Simulation summary

- GeSi3O8 [#65], ε_biax = +1.6% in the (001) plane: GLLB-SC electron band mass 0.46 mₑ
- MgZnO2 [#160], ε_biax = -1.2% in the (0001) plane: DFT (r2SCAN) electron band mass 0.28 mₑ
- NbW2ReSe8 [#25]: rev-vdW-DF2 electron band mass 0.62 mₑ
- InGa3Se4 [#8], uniaxial strain ∥ [100]: +1.5%: PBE+D3 electron band mass 0.11 mₑ